First-principles data

Compound; Case; Theory; Remark; (+1/-1) charge transition level above the VBM of 4H-SiC [eV]
Si vacancy near the interface of SiO2 on 4H-SiC(11-20); 5.3 Å into the 4H-SiC from interface 2, at a site bonded to 4 C; HSE06; "one site in one model; a metastable level; the defect moves or rebonds away from this site; this method missed its lab check"; 1.99